[r2SCAN] cubic Sn5Ru3Sm2 in No. 217: rigidity modulus = 40.2 GPa, Young's modulus = 108 GPa, transverse contraction ratio = 0.35, theoretical density = 9.27 g/cc, modulus of hydrostatic compression = 117 GPa, AU = 0.04
[r2SCAN+U shifted to the HSE06 gap] monoclinic CrMnGeF6 in No. 9: n (λ = 589 nm, E at 36° to c) = 1.55, RI at 589 nm (vibration direction 30° from a) = 1.57, refractive index along the b axis at 589 nm = 1.58